Compound	Case	Method	Computed band gap [eV]
PtCu4	(001) thin film, thickness ≈ 7 Å, Co substituted for the outermost Cu	HSEsol	0.0